First-principles data

At the r²SCAN level, Fe1 W3 [Cmmm] shows an interband ε2 (3 eV) of 19 and an interband ε2 (5 eV) of 18. At the r²SCAN level, Co1 Ga3 Ti2 [P6_3/mmc] shows an interband ε2 (0.5 eV) of 38, an interband ε2 (0.75 eV) of 50, an interband ε2 (1 eV) of 40, an interband ε2 (1.25 eV) of 27, an interband ε2 (1.5 eV) of 23 and an interband ε2 (2 eV) of 24. At the r²SCAN level, La1 Sn1 Zr1 [P4/nmm] shows an interband ε2 (0.5 eV) of 17, an interband ε2 (0.75 eV) of 18, an interband ε2 (1 eV) of 17, an interband ε2 (1.25 eV) of 19, an interband ε2 (1.5 eV) of 16 and an interband ε2 (2 eV) of 19. According to r²SCAN, Ba2 Pd5 Si4 [Cmce] has an interband ε2 (0.5 eV) of 48, an interband ε2 (0.75 eV) of 27, an interband ε2 (1 eV) of 18, an interband ε2 (1.25 eV) of 16, an interband ε2 (1.5 eV) of 19 and an interband ε2 (2 eV) of 12. According to r²SCAN, Ag2 Rh1 Zr1 [I4/mmm] has an interband ε2 (3 eV) of 30 and an interband ε2 (5 eV) of 6.3. At the r²SCAN level, Ca2 Ge1 In3 Ir2 [Cm] shows an interband ε2 (0.5 eV) of 54, an interband ε2 (0.75 eV) of 34, an interband ε2 (1 eV) of 27, an interband ε2 (1.25 eV) of 22, an interband ε2 (1.5 eV) of 21 and an interband ε2 (2 eV) of 13. According to r²SCAN, In7 Si1 Sr2 [P-4m2] has an interband ε2 (3 eV) of 16 and an interband ε2 (5 eV) of 3.5. At the r²SCAN level, P2 Pd8 Te1 [C2/m] shows an interband ε2 (3 eV) of 12 and an interband ε2 (5 eV) of 6.3. According to r²SCAN, ZrNiGa2 [Cmcm] has an interband ε2 (3 eV) of 17 and an interband ε2 (5 eV) of 13. According to r²SCAN, Co1 La8 Ni2 Ru1 [P2/m] has an interband ε2 (3 eV) of 15 and an interband ε2 (5 eV) of 4.9. According to r²SCAN, Hf1 Pd1 Pt1 [P-3m1] has an interband ε2 (0.5 eV) of 72, an interband ε2 (0.75 eV) of 26, an interband ε2 (1 eV) of 19, an interband ε2 (1.25 eV) of 16, an interband ε2 (1.5 eV) of 15 and an interband ε2 (2 eV) of 14. At the r²SCAN level, Ge1 Nb1 Pd4 [C2/c] shows an interband ε2 (3 eV) of 22 and an interband ε2 (5 eV) of 7.6. According to r²SCAN, Pt1 Rh1 Y2 [Pmc2_1] has an interband ε2 (0.5 eV) of 61, an interband ε2 (0.75 eV) of 33, an interband ε2 (1 eV) of 34, an interband ε2 (1.25 eV) of 31, an interband ε2 (1.5 eV) of 26 and an interband ε2 (2 eV) of 19. According to r²SCAN, Co1 Mg1 P1 [P4/nmm] has an interband ε2 (3 eV) of 8.2 and an interband ε2 (5 eV) of 9.0. At the r²SCAN level, Y2Pt4CuSi3 [P-4m2] shows an interband ε2 (0.5 eV) of 50, an interband ε2 (0.75 eV) of 49, an interband ε2 (1 eV) of 32, an interband ε2 (1.25 eV) of 21, an interband ε2 (1.5 eV) of 18 and an interband ε2 (2 eV) of 15. At the r²SCAN level, Au5 Ga1 Mg1 [P4/mmm] shows an interband ε2 (0.5 eV) of 69, an interband ε2 (0.75 eV) of 43, an interband ε2 (1 eV) of 21, an interband ε2 (1.25 eV) of 22, an interband ε2 (1.5 eV) of 18 and an interband ε2 (2 eV) of 9.9. At the r²SCAN level, Au1 Pt4 Si3 Sr2 [P-4m2] shows an interband ε2 (3 eV) of 7.9 and an interband ε2 (5 eV) of 5.4. According to r²SCAN, Be4 Mn1 Ru1 [F-43m] has an interband ε2 (0.5 eV) of 44, an interband ε2 (0.75 eV) of 38, an interband ε2 (1 eV) of 29, an interband ε2 (1.25 eV) of 25, an interband ε2 (1.5 eV) of 17 and an interband ε2 (2 eV) of 24. According to r²SCAN, B2 Ru1 Tm1 [Pnma] has an interband ε2 (3 eV) of 13 and an interband ε2 (5 eV) of 10. According to r²SCAN, Ta1 Ti8 [I4/mmm] has an interband ε2 (3 eV) of 17 and an interband ε2 (5 eV) of 6.4. According to r²SCAN, BaMg2InSn [P4/nmm] has an interband ε2 (0.5 eV) of 11, an interband ε2 (0.75 eV) of 17, an interband ε2 (1 eV) of 13, an interband ε2 (1.25 eV) of 12, an interband ε2 (1.5 eV) of 14 and an interband ε2 (2 eV) of 16. According to r²SCAN, Nb1 Te4 Zr4 [I4/m] has an interband ε2 (3 eV) of 9.1 and an interband ε2 (5 eV) of 8.6. According to r²SCAN, Ba1 In2 Pd2 Sr1 [P-3m1] has an interband ε2 (3 eV) of 6.0 and an interband ε2 (5 eV) of 2.6. At the r²SCAN level, Pr1 Pt1 Sn1 [Pnma] shows an interband ε2 (0.5 eV) of 40, an interband ε2 (0.75 eV) of 27, an interband ε2 (1 eV) of 26, an interband ε2 (1.25 eV) of 24, an interband ε2 (1.5 eV) of 18 and an interband ε2 (2 eV) of 12.